Simulation summary

r2SCAN meta-GGA run on TiO(SO4) (space group Pnma), (001) surface, O termination above Ti finished: occupied surface-state energy relative to the VBM = 0.27 eV, energy separation of unfilled surface states below the conduction-band bottom = 0.36 eV, directionally averaged tensile surface stress = 0.0 N/m
r2SCAN meta-GGA run on CaZnSbF (space group P4/nmm), (101) surface, Sb termination above ZnF finished: occupied surface-state energy relative to the VBM = 0.40 eV, directionally averaged tensile surface stress = 0.3 N/m
r2SCAN meta-GGA run on K2Nd(NO3)5·2H2O (space group Fdd2), (010) surface, H (out of KOH) termination above H, O, KO (out of KOH), N, 2 O, O, O, O, O, N, NdNO, N, O, O, O, O, 2 O, N, KOH, H, O, O, H, KOH and N (remark: 4f levels left out) finished: occupied surface-state energy relative to the VBM = 0.17 eV, directionally averaged tensile surface stress = 0.0 N/m
r2SCAN+rVV10 run on Sr2GeSe2S2 (space group Ama2), (110) surface, Se termination above S finished: occupied surface-state energy relative to the VBM = 0.16 eV, directionally averaged tensile surface stress = 0.7 N/m
r2SCAN meta-GGA run on dolomite-type MgSn(BO3)2, (0001) surface, half a layer of Mg termination above BO3 finished: occupied surface-state energy relative to the VBM = 0.62 eV, energy separation of unfilled surface states below the conduction-band bottom = 0.24 eV, directionally averaged tensile surface stress = -3.4 N/m
r2SCAN meta-GGA run on BaGeO3 (space group P212121), (011) surface, BaO termination above O finished: occupied surface-state energy relative to the VBM = 0.63 eV, energy separation of unfilled surface states below the conduction-band bottom = 0.13 eV, directionally averaged tensile surface stress = 0.0 N/m
r2SCAN meta-GGA run on NiIrF6 (space group P-31c), (10-12) surface, ending in 2 F over 2 F finished: occupied surface-state energy relative to the VBM = 0.16 eV, energy separation of unfilled surface states below the conduction-band bottom = 0.11 eV, directionally averaged tensile surface stress = 0.5 N/m
r2SCAN meta-GGA run on CsReO4 (space group Pnma), (001) surface, ending in O over O and Re finished: occupied surface-state energy relative to the VBM = 0.13 eV, directionally averaged tensile surface stress = 0.1 N/m
r2SCAN meta-GGA run on K4B10O15(OH)4 (space group C2/c), (110) surface, ending in half a plane of O over H, O (out of B2O5), B (out of KB2OH), O (out of 3 O), half a plane of B, 2 O (out of 3 O), KBOH (out of KB2OH), B2O4 (out of B2O5), BH, B, half a plane of O and K2BO3 finished: occupied surface-state energy relative to the VBM = 1.25 eV, energy separation of unfilled surface states below the conduction-band bottom = 0.22 eV, directionally averaged tensile surface stress = 0.1 N/m
r2SCAN meta-GGA run on hexagonal BaTiO3, (10-12) surface, 2 O termination above half a layer of Ba4O4, Ti and O finished: occupied surface-state energy relative to the VBM = 0.21 eV, directionally averaged tensile surface stress = -0.3 N/m
r2SCAN meta-GGA run on Ba(N3)Cl (space group P21/m), (010) surface, Ba(N3)Cl termination above Ba(N3)Cl finished: occupied surface-state energy relative to the VBM = 0.37 eV, directionally averaged tensile surface stress = 0.1 N/m
r2SCAN+rVV10 run on Ba4Ga4SnSe12 (space group P-421c), (100) surface, Se termination above Ga and BaSe finished: occupied surface-state energy relative to the VBM = 0.20 eV, directionally averaged tensile surface stress = 0.3 N/m
r2SCAN meta-GGA run on TcP3 (space group Pnma), (100) surface, P termination above Tc finished: occupied surface-state energy relative to the VBM = 0.11 eV, directionally averaged tensile surface stress = 1.1 N/m
r2SCAN+U run on double perovskite Ca2CrTaO6, (010) surface, 2 O termination above Ca finished: occupied surface-state energy relative to the VBM = 0.75 eV, energy separation of unfilled surface states below the conduction-band bottom = 0.23 eV, directionally averaged tensile surface stress = 0.5 N/m
r2SCAN+rVV10 run on TcSbO2F8 (space group P21/c), (010) surface, ending in half a plane of O2F2 over Tc, 2 F, F, 2 F, SbOF2, SbOF2, 2 F, F, 2 F, Tc, O2F2 and Tc finished: occupied surface-state energy relative to the VBM = 0.13 eV, energy separation of unfilled surface states below the conduction-band bottom = 0.85 eV, directionally averaged tensile surface stress = 0.2 N/m
r2SCAN meta-GGA run on LiH2PO3 (space group Pna21), (100) surface, O termination above Li finished: occupied surface-state energy relative to the VBM = 0.15 eV, directionally averaged tensile surface stress = -0.1 N/m
r2SCAN+U run on brownmillerite-type Sr2MnGaO5, (110) surface, half a layer of Mn termination above SrO finished: occupied surface-state energy relative to the VBM = 0.41 eV, directionally averaged tensile surface stress = 0.0 N/m
r2SCAN+rVV10 run on C26H20N4O18Tb2 (space group P-1), (10-1) surface, H (out of CH) termination above 2 H (out of CH2O), O, half a layer of C2H2O2, CO (out of CH2O), C (out of CH) and C2H (remark: 4f levels left out) finished: occupied surface-state energy relative to the VBM = 0.35 eV, directionally averaged tensile surface stress = 0.1 N/m
r2SCAN meta-GGA run on Ta3N5 (space group Cmcm), (110) surface, ending in 2 N over N finished: occupied surface-state energy relative to the VBM = 0.14 eV, directionally averaged tensile surface stress = 2.4 N/m
r2SCAN meta-GGA run on CaAg2(CO3)2 (space group R-3), (01-18) surface, O termination above AgO finished: occupied surface-state energy relative to the VBM = 0.35 eV, directionally averaged tensile surface stress = 0.4 N/m
r2SCAN+rVV10 run on BaSrSiS4 (space group P21/m), (010) surface, half a layer of S termination above BaSrSiS2 finished: occupied surface-state energy relative to the VBM = 0.18 eV, directionally averaged tensile surface stress = 0.1 N/m
r2SCAN meta-GGA run on Mg2PdF8 (space group C2/m), (021) surface, F termination above MgF2 finished: occupied surface-state energy relative to the VBM = 0.64 eV, directionally averaged tensile surface stress = 1.0 N/m
r2SCAN+U run on SrMn(SeO3)2 (space group P21/c), (001) surface, MnSeO termination above half a layer of O, half a layer of O and O finished: occupied surface-state energy relative to the VBM = 0.12 eV, energy separation of unfilled surface states below the conduction-band bottom = 0.42 eV, directionally averaged tensile surface stress = 0.0 N/m
r2SCAN+U run on spinel MnRh2O4, (100) surface, half a layer of Mn termination above 2 O finished: occupied surface-state energy relative to the VBM = 0.25 eV, energy separation of unfilled surface states below the conduction-band bottom = 0.40 eV, directionally averaged tensile surface stress = 2.0 N/m